## AgIn(SeO4)2 (C2/m, monoclinic)
r²SCAN results
lattice thermal conductivity along a at 300 K by the Boltzmann equation in r2SCAN: 0.94 W/(m K)
lattice thermal conductivity along b at 300 K by the Boltzmann equation in r2SCAN: 1.67 W/(m K)
lattice thermal conductivity along c at 300 K by the Boltzmann equation in r2SCAN: 0.80 W/(m K)
free path beyond which half of the heat is carried at 300 K by the Boltzmann equation in r2SCAN: 3.0 nm
mean lattice thermal conductivity with one isotope of each element at 300 K by the Boltzmann equation in r2SCAN: 1.14 W/(m K)
share of the heat-carrying phonons' scattering that is by four-phonon collisions at 300 K by the Boltzmann equation in r2SCAN: 28.8 %